Simulation summary

compound; space group; system; functional; isotropic ¹⁷O hyperfine coupling a [MHz]; axial ¹⁷O hyperfine coupling b (A∥ = a + 2b) [MHz]; quadrupole coupling eQVzz/h of ¹⁷O [MHz]; field-gradient asymmetry η; net spin on the atom (in its Voronoi cell) [electrons]; net s spin on the atom (in its PAW sphere) [electrons]
monoclinic HfO2; P21/c; Os on Hf's site, charge +1, spin 3/2, about C1 symmetry, nucleus: O with 1 Os at 1.95 Å and 2 Hf at 2.19 to 2.22 Å, 1.95 Å from the atom with the most spin; HSE06; -3.60; -5.07; -5.04; 0.19; 0.172; 0.002